{"compound": "skutterudite Co2Ge3S3(11-20)", "system": "top layer half a layer of S, then Ge2S2", "method": "DFT-r2SCAN", "work function Φ [eV]": 4.9}
{"compound": "Mg2TeSe", "space_group": "P3m1", "system": "Te vacancy defect (Vac(Te))", "method": "DFT-HSE06", "remark": "further charges may be stable", "(0/2+) charge transition level above the VBM [eV]": 1.33, "(0/2+) charge transition level below the CBM [eV]": 1.33}
{"compound": "HgCd3S4", "space_group": "P-43m", "system": "N replacing S (N(S))", "method": "DFT-HSE06", "remark": "further charges may be stable", "(2+/3+) charge transition level above the VBM [eV]": 0.23, "(2+/3+) charge transition level below the CBM [eV]": 1.44, "(−/2+) charge transition level above the VBM [eV]": 0.61, "(−/2+) charge transition level below the CBM [eV]": 1.05}
{"compound": "Cd4BeSe5", "space_group": "I-4", "system": "N on Se's site, site 8g at 0.09 0.82 0.78", "method": "r2SCAN+rVV10 with HSE06 band edges", "remark": "further charges may be stable", "(−/+) charge transition level above the VBM [eV]": 0.13, "(−/+) charge transition level below the CBM [eV]": 1.84}
{"compound": "MgZrIrIn", "space_group": "F-43m", "system": "Ir vacancy defect (Vac(Ir)), in the growth regime where the defect forms most readily", "method": "r2SCAN with HSE06 band edges", "formation energy (E_F = E_g/2) [eV]": 2.65}
{"compound": "La4Rh3(211)", "space_group": "I-43d", "system": "top layer La, then La and Rh and, on the other side, top layer La, then Rh", "method": "DFT-r2SCAN", "averaged surface energy E_surf [J/m^2]": 0.90, "tensile surface stress averaged over both faces and all in-plane directions [N/m]": 1.4}
{"compound": "La2YHfAs4", "space_group": "P2/m", "system": "(10-1) surface, ending in As over LaY", "method": "r2SCAN+rVV10", "work function Φ [eV]": 3.1}
{"compound": "CaIn2S4", "space_group": "Cccm", "system": "S vacancy defect (Vac(S)), Wyckoff site 8k, x = 0.25, y = 0.25, z = 0.18", "method": "DD-RSH-CAM", "remark": "further charges may be stable", "(0/2+) charge transition level above the VBM [eV]": 1.73, "(0/2+) charge transition level below the CBM [eV]": 1.87, "(2−/0) charge transition level above the VBM [eV]": 2.89, "(2−/0) charge transition level below the CBM [eV]": 0.70}